First-principles data

an adatom of S on free-standing monolayer MoS2 (2H) under 2% biaxial compression / r2SCAN+rVV10 (remark: not checked against measurements) / binding energy of the free neutral atom to the sheet (positive if bound) 2.01 eV
bare W(110) slab, reaction HfCl4 → HfCl3* + Cl* at a full inhibitor layer of acetylacetone (enol) (bound by Hacac → C5H7O2* + ½ H2; 2.7 per nm²), 10 Pa gas pressure, 1.48 nm² cell / transition-state theory on rev-vdW-DF2//r2SCAN+rVV10 (remark: not checked against measurements; from a constrained structure, not a true saddle; the top may be a constrained point on the way into the layer; with estimated vibrations) / Arrhenius activation energy at 250 °C, relative to the adsorbed state 0.72 eV / lg(k/s⁻¹) for the reaction starting from the adsorbed state, 250 °C 4.9 / decadic logarithm of the reverse reaction rate constant, k in s⁻¹, at 250 °C 8.9 / log₁₀ of the forward reaction rate per surface site (s⁻¹) at 250 °C, back reaction ignored -5.5
bare Mo(110), reaction Mo(NtBu)2(NMe2)2 → Mo(NtBu)2(NMe2)* + NMe2* (Mo(NtBu)2(NMe2)2 = bis(tert-butylimido)bis(dimethylamido)molybdenum) at a full inhibitor layer of ethanol (bound by EtOH → C2H5O* + ½ H2; 5.9 per nm²), 1.54 nm² cell / rev-vdW-DF2//r2SCAN+rVV10 (remark: not checked against measurements; an unconfirmed saddle; its electronic state is in doubt; the inhibitors move aside, over an unknown barrier) / apparent activation energy relative to the separated reactants 2.69 eV / Ea from the adsorbed state 3.34 eV / ΔE‡ shift of the TS level by the inhibitor (inhibited − uninhibited, best site on each) 6.71 eV
Si vacancy near the SiO2/Si0.75Ge0.25(110) interface (Si0.75Ge0.25 strained to Si), 4.5 Å into the Si0.75Ge0.25 from interface 2, at a site bonded to 1 Ge + 3 Si, Fermi level at the VBM of Si0.75Ge0.25, against Si / HISS (remark: one site in one model; not checked against measurements) / defect formation energy E_f for q = +1 4.05 eV / defect formation energy E_f for q = -1 4.72 eV